Computed values

We ran GLLB-SC on Mg2Ge2PSb3 [C2] and found that its reciprocal of the direction-averaged inverse hole effective mass is 0.183 m_e.

We ran DFT-r2SCAN on a Pt_Au center (14-fold site) in tetragonal CaY2Au3 intermetallic [P4/mmm] (on 1 of 12 sublattice sites) and found that its density of states within about 0.4 eV of the Fermi energy is 0.554 states/eV per atom.